Within r2SCAN, the (110) surface of Ti4Ag3 (space group I4/mmm, #139) (8.1 Å slab) is found to have a specific surface energy of 1.88 J m⁻².
The (10-10) surface of Sc3Pd2Al3Si (space group P-62m, #189) (12.2 Å slab) was studied in PET-MAD-S 1.6 (machine-learned potential), where its specific surface energy equals 1.65 J m⁻².
Within PBEsol, the (10-10) surface of HfPdIn (space group P-62m, #189) (13.1 Å slab) is found to have a specific surface energy of 1.87 J m⁻².
Within PBEsol, the (110) surface of TaRuCoZn (space group F-43m, #216) (16.9 Å slab) is found to have a specific surface energy of 2.67 J m⁻².
Within r2SCAN, the (010) surface of Mg3Ga2Al (space group Ibam, #72) (7.1 Å slab) is found to have a specific surface energy of 0.72 J m⁻².
The (100) surface of PtAl3 (space group Pnma, #62) (6.8 Å slab) was studied in r2SCAN, where its specific surface energy equals 1.34 J m⁻².
The (010) surface of WPt2 (space group Immm) (7.9 Å film) was studied in r2SCAN+SOC, where its specific surface energy equals 3.11 J m⁻².
Within SCAN, the (100) surface of Sn2Ge3SeTe4 (space group Imm2) (8.4 Å film) (remark: doubtful: it includes the strain energy of another functional's geometry) is found to have a specific surface energy of 0.29 J m⁻².
The (010) surface of In5P4Sb (space group Cm, #8) (4.2 Å slab) was studied in r2SCAN, where its specific surface energy equals 0.51 J m⁻².
The (100) surface of IrPt (space group P4/nmm, #129) (9.6 Å slab) was studied in SevenNet-0 (machine-learned potential), where its specific surface energy equals 2.22 J m⁻².
Within PBEsol, the (001) surface of Au5Sn4 (space group I4/m) (8.1 Å film) is found to have a specific surface energy of 0.60 J m⁻².
The (100) surface of BaSF (space group C2/m, #12) (11.7 Å slab) was studied in PBEsol, where its specific surface energy equals 0.66 J m⁻².
The (001) surface of Au4Sn2Bi3 (space group C2/m, #12) (8.1 Å slab) was studied in optB88-vdW (remark: doubtful: it includes the strain energy of another functional's geometry), where its specific surface energy equals 0.46 J m⁻².
Within HSE06, the (110) surface of Ra2CaSeO6 (space group Fm-3m) (8.8 Å film) (remark: doubtful: it includes the strain energy of another functional's geometry) is found to have a specific surface energy of 1.16 J m⁻².
Within HSE06, the (11-20) surface of AcGaF6 (space group R-3m, #166) (10.7 Å slab) is found to have a specific surface energy of 0.30 J m⁻².
Within EAM (force field), the (100) surface of ZrTaAg (space group P4/nmm, #129) (8.5 Å slab) is found to have a specific surface energy of 1.72 J m⁻².